{"compound": "VZn3Ga3", "space_group": "R-3m", "method": "DFT (r2SCAN)", "bulk modulus [GPa]": 105}
{"compound": "Sc5Pd2Al4", "space_group": "Pbam", "method": "DFT (r2SCAN)", "volume [Å³ per atom]": 18.9}
{"compound": "BaSnSb", "space_group": "P-6m2", "method": "r²SCAN+rVV10", "resistivity times mean free path along worst axis [×10⁻¹⁶ Ω m²]": 23.3}
{"compound": "Rb3Na2CeF9", "space_group": "P-3m1", "method": "r²SCAN shifted to the HSE06 gap", "refractive index at 589 nm (across c)": 1.46, "refractive index at 589 nm (along c)": 1.48}
{"compound": "Pd7InBi2As2", "space_group": "C2/m", "method": "DFT (r2SCAN)", "mean Bader charge (Pd) [e]": -0.28, "mean Bader charge (In) [e]": 0.82, "mean Bader charge (Bi) [e]": 0.48, "mean Bader charge (As) [e]": 0.08}
{"compound": "Na3CeNp2Se6", "space_group": "C2/m", "method": "hybrid DFT (HSE06)", "computed least direct gap [eV]": 1.84}
{"compound": "CaFeOS", "space_group": "P63mc", "method": "DFT (r2SCAN)", "mean Bader charge (Ca) [e]": 1.56, "mean Bader charge (Fe) [e]": 1.10, "mean Bader charge (O) [e]": -1.40, "mean Bader charge (S) [e]": -1.26}
{"compound": "La4NiZn", "space_group": "F-43m", "method": "DFT (r2SCAN)", "states at the Fermi level per eV per atom of its element (La 5d)": 0.95, "states at the Fermi level per eV per atom of its element (La 4f)": 0.092, "states at the Fermi level per eV per atom of its element (Ni 3d)": 0.30, "states at the Fermi level per eV per atom of its element (Zn 3d)": 0.011}